Computed values

## Au7CuInNb in Cm, (001) slab, another cut of the same face
DFT (r2SCAN) results
specific surface energy: 1.0 J/m^2